Compound & System & Theory & Remark & ΔEr averaged over coverage from 0 to this value [eV] \\
\hline
initially clean GaN(10-10) after adsorption of 8.1 F atoms per nm² & reaction F(g) → F(surface), 0.99 nm² surface cell & RPBE//r2SCAN+rVV10 & not checked against measurements; a rebuilt layer, which a real surface needn't reach & -4.19 \\